Computed values

compound, symmetry, method, result
C10H10Cl2N2S2Zn, C2/c, r2SCAN+rVV10, conduction-band effective mass 21° off the bc-plane normal 4.3 m0; electron effective mass along b 4.6 m0; conduction-band effective mass at 6° from [10−1] 7.8 m0
CdAmTiSbO7, Imma, r2SCAN meta-GGA, electron effective mass m_e* along the a direction 6.6 m0; electron effective mass along b 7.3 m0; effective electron mass in the c direction 40 m0
LaGaTiO5, C2/c, r2SCAN meta-GGA, effective electron mass in the c direction 0.85 m0; effective mass of electrons normal to the (100) plane 2.8 m0; electron effective mass along b 4.1 m0
TlMnVF6, C2, r2SCAN+U, electron effective mass along [101] 18 m0
TlAgTcCl6, P-31c, r2SCAN+rVV10, electron effective mass in the ab plane 4.3 m0; effective electron mass in the c direction 9.3 m0
Fr2PdP2, Cmcm, r2SCAN+rVV10, electron effective mass m_e* along the a direction 0.57 m0; effective electron mass in the c direction 0.72 m0; electron effective mass along b 0.83 m0
C4H10SeSn, P21/c, r2SCAN+rVV10, effective electron mass in the c direction 1.1 m0; electron effective mass along b 1.2 m0; effective mass of electrons normal to the (100) plane 9.2 m0
Cs2GeO2S, C2/m, r2SCAN+rVV10, conduction-band effective mass 16° off the bc-plane normal 0.33 m0; electron effective mass along b 0.49 m0; m_e* (16° from [001]) 0.52 m0
strontium chromate(VI) (SrCrO4), I41/a, r2SCAN meta-GGA, electron effective mass in the ab plane 2.3 m0; effective electron mass in the c direction 5.1 m0
YB3O6, Ibam, r2SCAN meta-GGA, effective electron mass in the c direction 0.81 m0; electron effective mass m_e* along the a direction 1.4 m0; electron effective mass along b 1.4 m0
KUSi2O7, P4/mbm, r2SCAN+U, electron effective mass in the ab plane 28 m0; effective electron mass in the c direction 1.5 m0
Sm3Ti3O8Se2, P21/m, r2SCAN+U, electron effective mass along b 0.89 m0; electron effective mass m_e* along the a direction 3.1 m0; m_e* (⊥ ab) 44 m0
CsAgNiCl6, P312, r2SCAN+U+rVV10, electron effective mass in the ab plane 8.8 m0
AlSe, P-6m2, r2SCAN+rVV10, electron effective mass in the ab plane 0.49 m0; effective electron mass in the c direction 1.5 m0
silver zinc phosphate (AgZnPO4), I-4, r2SCAN meta-GGA, electron effective mass in the ab plane 0.44 m0; effective electron mass in the c direction 0.46 m0
Bi2OS2, Ibam, r2SCAN+rVV10, electron effective mass m_e* along the a direction 0.19 m0; electron effective mass along b 0.57 m0; effective electron mass in the c direction 0.69 m0